First-principles data

With HSE03, we obtain for ordered Mg₀.₅Cd₀.₅S₀.₇₅Se₀.₂₅ [Cmmm, No. 65] (-1% (010) biaxial strain) a computed Eg^dir of 0.834 eV.